At the HSE06 on r2SCAN geometries level, an In atom (with a share of the trapped electrons; neighbours O at 2.08, 2.13 and 2.18 Å; nearest metal In at 2.92 Å; 1.67 Å from the defect) at an O vacancy (charge 0; the missing O was bonded to 4 In; nearest metals In at 1.7 Å, In at 2.1 Å, In at 2.1 Å, In at 2.3 Å and Ga at 3.3 Å) in amorphous mixed oxide of indium, gallium and zinc in the atomic proportions 3:2:1 (remark: such values missed their lab check, which had only other elements; a learned potential made the glass) shows a C_Q (e²qQ/h) of ¹¹⁵In of -226 MHz and a quadrupolar asymmetry parameter ηQ of 0.58. At the HSE06 on r2SCAN geometries level, interstitial Au at the Frank partial of interstitial type in Si [Fd-3m] (Burgers vector 1/3⟨111⟩, line along ⟨110⟩, fault plane (111), core structure: 5/7 ring, with every atom fourfold, one defect per 15.4 Å of line) (remark: the same calculation in r2SCAN missed its lab check) shows a binding energy to the dislocation in charge state +1 (positive = attractive) of 1.98 eV and a binding energy to the dislocation in charge state 0 (positive = attractive) of 2.38 eV.